PBEsol ΔSCF on r2SCAN+rVV10 geometries predicts that an N atom (bonded to H, C and N, and to W of the surface) of intact adsorbed benzotriazole on clean W(110) (at a coverage of 0.88/nm²) (remark: not checked against measurements) has a core-level N 1s binding-energy shift (relative to N bonded to H, C and N in gaseous benzotriazole, after adding the adsorbate-free surface's work function) of -1.40 eV.

r2SCAN+rVV10 on rev-vdW-DF2 geometries gives an ordered monolayer of the sulfonic acid C8H18O3S (R-SO3H → RSO3* + ½ H2, R = octyl) on bare Ni(111) (remark: not checked against measurements; a small difference, which magnifies errors) an incremental reaction energy per added molecule (3.21 → 3.85 nm⁻², negative if exothermic) of -2.0 eV and an incremental reaction energy per added molecule (3.85 → 4.81 nm⁻², negative if exothermic) of -2.2 eV.

DFT-r2SCAN predicts that an O atom (bonded to 2 Ga and 1 Zn; to 2 Ga and 2 Zn without the defect; 1.81 Å from the defect) at interstitial H (charge -1; as a hydroxyl; nearest metals Zn at 2.3 Å, Zn at 2.4 Å, Ga at 2.6 Å, Zn at 2.9 Å and Ga at 2.9 Å) in Ga-Zn-O in the amorphous phase (Ga:Zn at. ratio 1:1) (remark: such values missed their lab check; a learned potential made the glass; metals trap two of the electrons; includes a lasting rearrangement of the glass) has an electric quadrupole coupling constant C_Q of the O-17 nucleus of -4.35 MHz and an EFG asymmetry parameter η of 0.58.

DFT-r2SCAN gives an O atom (bonded to 2 In and 1 Ga; 2.39 Å from the defect) at interstitial H (charge -1; as H on metal; nearest metals In at 1.8 Å, Ga at 1.9 Å, Ga at 2.3 Å, In at 2.6 Å and Ga at 3.7 Å) in a-InGaZnO (In:Ga:Zn = 3:2:1) (remark: not checked against measurements; a learned potential made the glass; usually not the lowest form at this charge; includes a lasting rearrangement of the glass; without the cell's charged background, about 0.2 eV higher per unit of positive charge; with the core hole its sign may differ) an O 1s binding energy shift without final-state effects, relative to the O average in the defect-free film of -0.21 eV and an initial-state contribution to the O 1s binding energy shift, referenced to the same atom with no defect present of 0.06 eV.

DFT-r2SCAN predicts that the complex formed by a substitutional Sn atom and a substitutional Au atom in diamond cubic Si (space group Fd-3m) (net spin moment: 2 μB for charge +1, 1 μB for charge 0) (remark: the spin is unsure; this method missed its lab check) has a transition level ε(+/0) measured from the VBM of 0.17 eV and a transition level ε(+/0) measured down from the CBM of 0.60 eV.

DFT-r2SCAN predicts that an O atom (bonded to 2 In and 2 Zn; 3.58 Å from the defect) at interstitial H (charge -1; as a hydroxyl; nearest metals Zn at 2.7 Å, In at 2.7 Å, Zn at 2.8 Å, Zn at 3.1 Å and Zn at 3.1 Å) in In-Zn-O in the amorphous phase (In:Zn at. ratio 1:2) (remark: such values missed their lab check; a learned potential made the glass; it may ionize in a larger cell; metals trap two of the electrons, and in HSE06 such forms are almost never as stable as charge +1; includes a lasting rearrangement of the glass) has an electric quadrupole coupling constant C_Q of the O-17 nucleus of 3.37 MHz and an EFG asymmetry parameter η of 0.63.

DFT-r2SCAN predicts that Ta substituting for Si at an a-type threading edge dislocation (TED) in SiC (space group P6_3mc) (4H polytype, b = 1/3⟨11-20⟩, line direction [0001], slip plane (1-100), lowest-energy core found, defect spacing 10.1 Å along the line) has a distance between Ta and its closest neighboring atom at the core, charge 0 of 1.94 Å, a Löwdin charge on Ta at the dislocation core in charge state 0 of 1.12 e, a Hirshfeld magnetic moment of Ta at the dislocation core in charge state 0 of 0.13 μ_B, a distance r from the core center, most stable site, charge state 0 of 0.8 Å and an excess Voronoi volume of its most stable site in the clean dislocation core, for charge state 0 of 36.3 %.

DFT (LDA) predicts that Hf-doped layered hexagonal AlN with charge-compensating cation vacancies (Hf on 6.25%, vacancies on 2.08% of cation sites), layers held flat (epitaxially strained to the (0001) plane of the wurtzite phase at -2% biaxial strain, single Al44Hf3N48 SQS) (remark: not checked against measurements) has an energy relative to the wz film of 474.6 meV per formula unit.

r2SCAN+rVV10//rev-vdW-DF2 gives the elementary step Al(CH3)3* → Al(CH3)2* + CH3* on the Al-terminated D0₂₃-ZrAl3(110) slab (remark: the same calculation in rev-vdW-DF2 missed its lab check; it probably has a faster way to split; further bonds break past the saddle; the top lies below the separated reactants or products) an activation energy (E_a) relative to the adsorbed reactant state of 0.04 eV and a transition-state energy referenced to the vapor-phase reactant of -1.40 eV.

r2SCAN+rVV10 predicts that the band of the O-H stretch of weakly hydrogen-bonded OH bonded to Si (one mode per cell) at the reacting site before the step Ta-O-H* + HfCl4 → Ta-O-HfCl3* + HCl (earlier: TaCl5 binds at O-H and loses Cl as HCl, then H2O replaces the grafted group's Cl with OH, releasing HCl (four times)) on α-cristobalite SiO2(101) surface with 4.9 single silanol groups per nm² (supercell cross-section 1.6 nm²) has a mean length of the bonds involved in the stretch of 0.969 Å, a Cartesian force constant of the bonded pair projected onto the bond axis of 46.7 eV/Å² and a hydrogen-bonding distance r(H···O) of 2.27 Å.

ωB97M-V//r2SCAN+rVV10 gives NO adsorbed on an amorphous HfO2 surface carrying 6.7 F per nm² (0.84 intact molecules per nm²) (remark: not checked against measurements; one small patch, and a learned potential made the glass; the surface is metastable, as it has a lower form) a ΔE_ads (negative means binding) of -0.48 eV.

ωB97M-V//ωB97X-D3(BJ) predicts that gas-phase abstraction from Al(CH3)3 by CF3 to form Al(CH2)(CH3)2 and CHF3 (remark: this method missed its lab check on activation energies) has an enthalpy of activation at 298 K (doublet pathway, from separated reactants) of 25.3 kJ/mol.